According to r2SCAN meta-GGA, Ca₆As₃O₂ [Fmmm, No. 69] has a cell length a of 6.478 angstrom, a b-axis length of 6.479 angstrom and a lattice constant c of 23.47 angstrom. According to HSE06 hybrid DFT, Pb3Mn3P2TeO14 [P321] (remark: not the ground state) has a cell length a of 8.572 angstrom and a lattice constant c of 5.342 angstrom. At the HSE06 hybrid DFT level, zinc blende magnesium selenide shows a cell length a of 5.954 angstrom. According to r2SCAN meta-GGA, zircon-type scandium orthoarsenate has a cell length a of 6.744 angstrom and a lattice constant c of 6.144 angstrom. As measured, it has a = 6.72, c = 6.112 Å (zircon type). According to r2SCAN meta-GGA, Nb₁₄WZn [P4/mmm, No. 123] has a cell length a of 6.558 angstrom and a lattice constant c of 6.573 angstrom. According to r2SCAN meta-GGA, WTiO4 [I41md] has a cell length a of 6.711 angstrom, a lattice constant c of 5.791 angstrom, a volumetric mass density of 7.532 g/cm3, an average nearest-neighbor distance of 1.959 angstrom and a shortest nearest-neighbor distance of 1.958 angstrom. According to r2SCAN meta-GGA, a Mg_Au center in BaLaAuTe₃ [Cmcm, No. 63] (on 1 of 6 sublattice sites) has a cell length a of 4.583 angstrom, a b-axis length of 15.27 angstrom, a lattice constant c of 11.92 angstrom, an average nearest-neighbor distance at the 4-coordinate dopant site of 2.774 angstrom and a change in average atomic volume of 0.781 %. According to r2SCAN meta-GGA, a Se_Te center in Y₂BiTe [R3̄m, No. 166] (on 1 of 7 sublattice sites) has a cell length a of 4.403 angstrom, a lattice constant c of 21.49 angstrom, an average nearest-neighbor distance at the 6-coordinate dopant site of 2.976 angstrom and a change in average atomic volume of -1.377 %. According to r2SCAN meta-GGA, a Cl_O center in karelianite (divanadium trioxide) (on 1 of 24 sublattice sites) (remark: doubtful) has a cell length a of 4.995 angstrom, a lattice constant c of 14.15 angstrom, an average nearest-neighbor distance at the 4-coordinate dopant site of 2.296 angstrom and a change in average atomic volume of 2.338 %. At the HSE06 hybrid DFT level, YZnGeN3 [Cc] shows a cell length a of 10.35 angstrom, a b-axis length of 5.910 angstrom and a lattice constant c of 5.189 angstrom. According to r2SCAN meta-GGA, Ga₄NAs₃ [Amm2, No. 38] has a cell length a of 3.814 angstrom, a b-axis length of 7.642 angstrom and a lattice constant c of 10.77 angstrom. According to r2SCAN meta-GGA, PtPd2Au [C2/m] has a cell length a of 4.844 angstrom, a b-axis length of 2.795 angstrom and a lattice constant c of 9.359 angstrom. According to r2SCAN meta-GGA, an In_Ga center (site 3 of 3) in Sr₂IrPt₃Ga₄ [C222, No. 21] (on 1 of 12 sublattice sites) has a cell length a of 6.148 angstrom, a b-axis length of 6.158 angstrom, a lattice constant c of 10.44 angstrom, an average nearest-neighbor distance at the 5-coordinate dopant site of 2.677 angstrom and a change in average atomic volume of 1.679 %. At the r2SCAN meta-GGA level, a P_N center (site 1 of 3) in Hf₆CN₅ [R3̄, No. 148] (on 1 of 20 sublattice sites) shows a cell length a of 5.512 angstrom, a lattice constant c of 16.45 angstrom, an average nearest-neighbor distance at the 6-coordinate dopant site of 2.444 angstrom and a change in average atomic volume of 2.222 %. At the r2SCAN meta-GGA level, a Fe_Mn center (next to 6 Al and 6 Mn) in γ2-Mn₅Al₈ [R3m, No. 160] (on 1 of 10 sublattice sites) shows a cell length a of 12.77 angstrom, a lattice constant c of 7.845 angstrom, an average nearest-neighbor distance at the 12-coordinate dopant site of 2.638 angstrom and a change in average atomic volume of -0.364 %. According to r2SCAN meta-GGA, an Al_Si center (next to 1 C) in Ge₃SiC [Cm, No. 8] (7.14% Al substitution) has a cell length a of 12.05 angstrom, a b-axis length of 3.648 angstrom, a lattice constant c of 9.042 angstrom, a mean nearest-neighbor distance dNN of the dopant site of 1.976 angstrom and a change in average atomic volume of 0.129 %. At the r2SCAN meta-GGA level, a S_Se center (3-fold site) in Sb₅Se₈ [F4̄3m, No. 216] (on 1 of 32 sublattice sites) (remark: doubtful: the cells may differ in a second way, such as a distortion that only some of them made, so their differences needn't come from the stated change) shows a cell length a of 11.83 angstrom and a change in average atomic volume of 0.089 %. According to HSE06 hybrid DFT, KGeO6I [P312] has a cell length a of 5.020 angstrom and a lattice constant c of 6.095 angstrom. According to r2SCAN meta-GGA, Ga4BAs3Sb2 [Cm] has a cell length a of 13.32 angstrom, a b-axis length of 4.003 angstrom and a lattice constant c of 9.822 angstrom. According to rev-vdW-DF2, ordered In₀.₇₅Ga₀.₂₅Te₀.₂₅Se₀.₇₅ [Cm, No. 8] has a cell length a of 7.047 angstrom, a b-axis length of 4.070 angstrom, a lattice constant c of 16.90 angstrom, a volumetric mass density of 5.388 g/cm3, an average nearest-neighbor distance of 2.679 angstrom and a mean In–neighbor distance (4 nearest neighbors) of 2.728 angstrom. At the DFT (PBEsol) level, a Cd_Mo center (4-fold site) in beta′-molybdic anhydride (on 1 of 8 sublattice sites) shows a cell length a of 7.530 angstrom, a b-axis length of 7.729 angstrom, a lattice constant c of 10.94 angstrom, an average nearest-neighbor distance at the 4-coordinate dopant site of 2.137 angstrom and a change in average atomic volume of 4.952 %. At the rVV10 level, Mo2V2STe7 [P3m1] shows a cell length a of 3.575 angstrom and a lattice constant c of 27.64 angstrom. At the r2SCAN meta-GGA level, Ag substituting for Ti in orthorhombic CaTiO3 [Pnma] (1 in 8) shows a cell length a of 5.491 angstrom, a b-axis length of 7.625 angstrom, a lattice constant c of 5.386 angstrom, an average nearest-neighbor distance at the 6-coordinate dopant site of 2.051 angstrom and a change in average atomic volume of 1.209 %. At the DFT (PBEsol) level, MnCr₂B₄ [Immm, No. 71] shows a cell length a of 2.890 angstrom, a b-axis length of 2.920 angstrom, a lattice constant c of 12.89 angstrom, a volumetric mass density of 6.175 g/cm3, an average nearest-neighbor distance of 1.907 angstrom and a mean Cr–neighbor distance (7 nearest neighbors) of 2.146 angstrom.